crystal, symmetry, case, method, remark, result
InP, -, "(H_i–O_P) defect complex, charge +2, Cs symmetry, local vibrational mode: the 4th highest of 5, in a phonon gap", r2SCAN, "its lab check passed, but had no case like this; the structure may be metastable in r2SCAN", harmonic ¹⁶O → ¹⁸O isotope shift for the defect O atom -8.7 cm-1
cubic Cu, #225, "Au impurity on the (111) surface, vicinal (332) face without reconstruction, 11.7 Å terraces separated by close-packed B ledges (triangular microfacets), one Au solute per 7.6 Å of ledge, replacing an outermost-layer Cu atom at the foot of the ledge", PBEsol, converged only to about 0.04 eV, change in work function (Φ − Φ_clean) 0.07 eV